DFT results

Within r²SCAN+rVV10, Pmmn Ag3Sn(100) on Pm-3m HoTl(111) is found to have a separation work of 1.78 J/m², a shortest nearest-neighbor distance across the interface of 2.84 Å and a contact potential difference (CPD) of 1.62 eV.